r²SCAN on HSE06 geometries predicts that the point defect Cr_Ga in gallium arsenide (charge -1, spin 2, about Cs symmetry, nucleus: Ga with 4 As at 2.41 to 2.46 Å, 4.07 Å from the atom with the most spin) (remark: the isotropic part lacks core polarization; in a test radical the isotropic part was over 25% off the all-electron value) has an A_iso(⁶⁹Ga) of 42.9 MHz and an axial hyperfine coupling constant b of ⁶⁹Ga (with A∥ = a + 2b) of 0.95 MHz.
HSE06 gives a nearest-neighbor Ca_Ga–In_Ga pair in gallium nitride (charge +1, spin 1, about Cs symmetry, nucleus: Ga with 4 N at 1.91 to 1.99 Å, 1.99 Å from the atom with the most spin, mean of 2 alike) (remark: the isotropic part lacks core polarization) an A_iso(⁶⁹Ga) of -41.5 MHz and an axial hyperfine coupling constant b of ⁶⁹Ga (with A∥ = a + 2b) of 0.95 MHz.
HSE06 predicts that a nearest-neighbor Ga_Mg–Ti_Mg pair in magnesium oxide (charge 0, spin 1/2, about C2v symmetry, nucleus: Ga with 4 O at 2.08 to 2.24 Å, part of the defect, 2.62 Å from the atom with the most spin) (remark: this charge is never the stable one; the isotropic part lacks core polarization) has an A_iso(⁶⁹Ga) of -1555 MHz and an axial hyperfine coupling constant b of ⁶⁹Ga (with A∥ = a + 2b) of 3.11 MHz.
r²SCAN on HSE06 geometries gives the point defect S_O in β-gallium oxide (space group C2/m, #12) (charge +1, spin 1/2, on the O site with 3 Ga at a mean 1.91 Å, about C1 symmetry, nucleus: Ga with 4 O at 1.82 to 1.87 Å, 2.98 Å from the atom with the most spin) (remark: this charge is never the stable one; the isotropic part lacks core polarization; in a test radical the isotropic part was over 25% off the all-electron value) an A_iso(⁶⁹Ga) of -36.0 MHz and an axial hyperfine coupling constant b of ⁶⁹Ga (with A∥ = a + 2b) of -0.96 MHz.
DD-PBE0 on HSE06 geometries predicts that a nearest-neighbor Ga_Al–N_i pair in aluminum nitride (charge +1, spin 1, about Cs symmetry, nucleus: Ga with 4 N at 1.89 to 1.96 Å, part of the defect, 1.96 Å from the atom with the most spin) (remark: the isotropic part lacks core polarization) has an A_iso(⁶⁹Ga) of 44.3 MHz and an axial hyperfine coupling constant b of ⁶⁹Ga (with A∥ = a + 2b) of 11.1 MHz.
PBEsol on HSE06 geometries gives the point defect Ga_Si in 3C-silicon carbide (3C polytype, charge 0, spin 1/2, about C3v symmetry, nucleus: Ga with 4 C at 1.98 to 2.11 Å, part of the defect, 2.11 Å from the atom with the most spin) (remark: the isotropic part lacks core polarization) an A_iso(⁶⁹Ga) of -41.9 MHz and an axial hyperfine coupling constant b of ⁶⁹Ga (with A∥ = a + 2b) of 17.8 MHz.
PBEsol on HSE06 geometries gives O on P's site next to Si on Ga's site in zinc-blende GaP (space group F-43m) (charge -1, spin 1/2, about C1 symmetry, nucleus: Ga with 4 P at 2.37 to 2.39 Å, 4.25 Å from the atom with the most spin) (remark: this charge is never the stable one; the isotropic part lacks core polarization) an A_iso(⁶⁹Ga) of 164 MHz and an axial hyperfine coupling constant b of ⁶⁹Ga (with A∥ = a + 2b) of 3.69 MHz.
DD-PBE0 on HSE06 geometries gives a nearest-neighbor Al_Ge–Ga_Ge pair in rutile germanium dioxide (charge 0, spin 1, about Cs symmetry, nucleus: Ga with 6 O at 1.87 to 2.06 Å, part of the defect, 2.06 Å from the atom with the most spin) (remark: the isotropic part lacks core polarization) an A_iso(⁶⁹Ga) of -36.2 MHz and an axial hyperfine coupling constant b of ⁶⁹Ga (with A∥ = a + 2b) of -0.78 MHz.